## alpha-Al2O3 in R-3c, La on Al's site next to a vacancy of O, charge +2, atom: O with 4 Al at 1.85 to 2.16 Å and 1 La at 2.80 Å, 2.6 Å from the defect
HSE06 ΔSCF on r2SCAN geometries results
remark: such values missed their lab check
O 1s core-electron binding energy shift (ΔCEBE) relative to the pristine lattice: 0.66 eV

## aqueous oxidation of the Si-Sb bond of SiH2(OH)-SbH2 (a cluster model of antimony-doped silicon) by H2SO5, 3 additional explicit waters, 1 M preassociated etchant, alternative (not the lowest) path, multistep oxidation
r2SCAN-D4/SMD//B3LYP-D4 results
remark: this method missed its lab check
activation free energy at 25 °C (largest rise from the reactants or any earlier minimum): 36.1 kJ mol⁻¹

## reaction Pt(CH3)2(CO)2(g) + 1/3 H2(g) → Pt(s) + 1/3 C2H4(g) + 2 CO(g) + 4/3 CH4(g)
CCSD(T) with measured sublimation enthalpies results
heat of reaction at 298 K (ΔH): -0.73 eV

## hydrogen-passivated Si(100)-2×1 surface with a single H on every dimer atom, surface Si atom (bonded to 3 Si, and to Ni of the adsorbate; 1.3 Å below the adsorbate-free surface's top heavy atom; one of 2 alike) beside the adsorbed product of the step Si-H* + NiCp2 → Si-Ni(C5H5)* + CpH, coverage 0.85 × 10¹⁴ cm⁻²
r2SCAN on r2SCAN+rVV10 geometries results
remark: the product may have lower forms
Bader atomic charge q(Si) in the electronic ground state: 0.08 e
Bader atomic charge q(Si) in the core-hole final state, hole charge counted: -1.25 e
initial-state Si 2p3/2 CLS range over like atoms (max − min): 0.06 eV

## low quartz (silicon dioxide), Tc substituting for Si, spin magnetic moments of 2 and 1 μB in charge states +1 and 0, respectively
DD-r2SCAN results
remark: the spin is unsure
trap level Et − Ev (+/0): 4.93 eV
trap depth Ec − Et (+/0): 5.65 eV

## amorphous In-Ga mixed oxide with a molar In-to-Ga ratio of 1:5, O atom (bonded to 3 Ga; 3.03 Å from the defect) at an O vacancy holding one H (charge +1; as H on metal; the missing O was bonded to 3 Ga; nearest metals Ga at 1.9 Å, Ga at 2.2 Å, Ga at 2.5 Å, Ga at 3.4 Å and Ga at 3.4 Å)
LAK on r2SCAN geometries results
remark: such values missed their lab check; a learned potential made the glass; includes a lasting rearrangement of the glass
¹⁷O QCC (C_Q): 4.60 MHz

## one Li atom on free-standing pristine monolayer 1H-WSe2, at 6% biaxial tension, where it lands, in a periodic sheet of 81 atoms
HSE06+rVV10 on r2SCAN+rVV10 geometries results
remark: the spin state depends on the k-mesh
E_HOMO vs. vacuum level on the side with the atom: -4.43 eV
E_LUMO vs. vacuum level on the side with the atom: -4.15 eV

## an extra Ga atom in amorphous La2Si2O7, charge +1, Fermi level at mid-gap, mean over cells' lowest sites
PBEsol on r2SCAN geometries results
remark: not checked against measurements; a learned potential made the glass
E_sol (ref. bulk Ga): 0.41 eV
solution energy relative to a free Ga atom: -2.65 eV

## HfSSe (S/Hf/Se, bottom to top) atop monolayer HfS₂, AbC AcB stacking, site letters run upward, cations lowercase and anions uppercase, layers constrained to equal in-plane lattice constants
LDA results
remark: not checked against measurements
vertical distance between the nearest atomic planes of adjacent layers: 2.897 Å
change in electrostatic potential from the bottom vacuum to the top vacuum: 31.1 mV
interlayer shear mode frequency in the rigid-layer approximation: 12.2 1/cm
rigid-layer breathing mode frequency: 31.2 1/cm

## monoclinic zirconium oxide in P2₁/c, F–F defect pair (F_{O}–Fᵢ), charge -1, spin 1/2, on the O site with 3 Zr at a mean 2.09 Å, about C1 symmetry, nucleus: Zr with 7 O at 2.05 to 2.21 Å, 4.08 Å from the atom with the most spin
PBEsol on HSE06 geometries results
atomic spin population (Voronoi partitioning): 0.014 electrons

## cubic yttrium(III) oxide in Ia-3, Sb substituting for Y, charge +1, spin 1/2, on the Y site with 6 O at a mean 2.28 Å, about C3 symmetry, nucleus: Y with 6 O at 2.24 to 2.32 Å, 4.02 Å from the atom with the most spin, mean of 3 alike
r2SCAN on HSE06 geometries results
remark: this charge is never the stable one; the isotropic part lacks core polarization
⁸⁹Y isotropic hyperfine coupling constant: -3.54 MHz
⁸⁹Y dipolar hyperfine coupling constant T (A∥ = A_iso + 2T): -0.40 MHz

## aqueous [CrO2(C2O4)(H2O)], distorted trigonal bipyramidal, singlet, ligand bound by 2 carboxyl O; ligand, in any protonation state: oxalate
B3LYP-D4/C-PCM with no outer waters results
distance from the most positive H to its bonded O atom: 0.976 Å
ZPE: 157.4 kJ mol⁻¹
coordination number of Cr: 5